First-principles data

Q: What does r2SCAN+rVV10 give for PbCN2 [R-3m]?
A: The calculated electronic band gap is 1.15 eV.

Q: What does r2SCAN0 give for Hf4ZnCa23O32 [Amm2, No. 38]?
A: The calculated electronic band gap is 6.84 eV.

Task: estimate the DFT (r2SCAN) result for InMgLi [P6_3/mmc, No. 194].
Answer: calculated electronic band gap 0.00 eV

Q: What does HSEsol give for Bi2Ca2O5 [P2_1/m, No. 11]?
A: The calculated electronic band gap is 3.00 eV.